{"compound": "Bi4GaIn3", "space_group": "I-42m", "method": "GGA-PBEsol", "ΔHf [eV/atom]": 0.06}
{"compound": "Sr5CaSn2O2", "space_group": "I4/mmm", "method": "GGA-PBEsol", "polycrystalline shear wave velocity [km s⁻¹]": 2.897, "Debye temperature (elastic) [K]": 321.9}